1. InP: PBEsol (remark: doubtful) εs 15.2 [experimental value: static permittivity = 12.4 (cubic)]
2. trigonal MnNiAs2 [P-3m1, No. 164], -3.6% biaxial strain in the (0001) plane: optB88-vdW (remark: not the ground state) magnetic moment per atom 0.53 Bohr magnetons per atom
3. WReSSe3 [P3m1], at 1 GPa: PBEsol electronic density of states near the Fermi level (within about 0.2 eV) 0.551 states/eV per atom, largest single-site spin moment (m_max) 0.000 Bohr magnetons
4. tetragonal SnZnO2 [P4mm, No. 99]: LDA+U (remark: doubtful) effective mass of electrons 0.34 m₀